Computed values

Calculations on USiSe (space group No. 139) with GGA-PBEsol yield a density of electronic states g(E) within roughly 0.4 eV on either side of the Fermi level of 1.694 states/eV per atom, a spin polarization P close to the Fermi level of 58.15 % and a maximum local spin moment of 1.388 Bohr magnetons.

With TM, we obtain for Sn7BeRu4 (space group No. 8) (middle pair) a density of electronic states g(E) within roughly 0.4 eV on either side of the Fermi level of 0.594 states/eV per atom.

With HSE12s, we obtain for Pt5Se9Te (space group No. 156) a density of electronic states g(E) within roughly 0.4 eV on either side of the Fermi level of 0.184 states/eV per atom.

Calculations on In6Ga (space group C2/m) with HSE yield a density of electronic states g(E) within roughly 0.4 eV on either side of the Fermi level of 0.353 states/eV per atom.

With HSE, we obtain for neutral V_Hf in Zn2NbHf (space group No. 123) (32-atom cell) a density of electronic states g(E) within roughly 0.4 eV on either side of the Fermi level of 0.506 states/eV per atom.

With HSE, we obtain for Ge substituting for Sb in Y2Sb (space group I4/mmm) (1 in 10) a density of electronic states g(E) within roughly 0.4 eV on either side of the Fermi level of 0.876 states/eV per atom.

With r2SCAN+rVV10, we obtain for neutral V_Ni (next to 8 Mo and 4 W) in Ni2Mo3W3 (space group No. 99) (32-atom cell) a density of electronic states g(E) within roughly 0.4 eV on either side of the Fermi level of 0.840 states/eV per atom.

With vdW-DF2, we obtain for As substituting for S (site 1 of 6) in NbWMoS6 (space group P3m1) (1 in 24) a density of electronic states g(E) within roughly 0.4 eV on either side of the Fermi level of 0.290 states/eV per atom.

Calculations on neutral P_i in Cu2Zr2P3 (space group No. 2) (28-atom cell) with GGA-PBEsol yield a density of electronic states g(E) within roughly 0.4 eV on either side of the Fermi level of 0.354 states/eV per atom.

With r2SCAN+SOC, we obtain for Ta_Sc in Pd8Sc2Te (space group No. 123) (1 in 6) a density of electronic states g(E) within roughly 0.4 eV on either side of the Fermi level of 0.275 states/eV per atom.

Calculations on Ag_Ni (10-fold site) in Ni3CoGeSi3 (space group No. 25) (1 in 12) with GGA-PBEsol yield a density of electronic states g(E) within roughly 0.4 eV on either side of the Fermi level of 0.234 states/eV per atom.

Calculations on a neutral As-on-P antisite in Y4AsP2 (space group P21/m) (28-atom cell) with GGA-PBEsol yield a density of electronic states g(E) within roughly 0.4 eV on either side of the Fermi level of 0.588 states/eV per atom.